HSE06 on r2SCAN geometries predicts that an In atom (with a share of the trapped electrons; neighbours O at 2.11, 2.16 and 2.34 Å; nearest metal Ga at 2.62 Å; 1.58 Å from the defect) at an O vacancy (charge 0; the missing O was bonded to 1 In, 1 Ga and 1 Zn; nearest metals In at 1.6 Å, Ga at 1.6 Å, Zn at 2.7 Å, Zn at 3.1 Å and Ga at 3.4 Å) in am-InGaZnO$_{4}$ (remark: such values missed their lab check, which had only other elements; a learned potential made the glass; the sign means little, as η is near 1) has a quadrupole coupling C_Q of ¹¹⁵In of 427 MHz and a field-gradient asymmetry η of 0.97.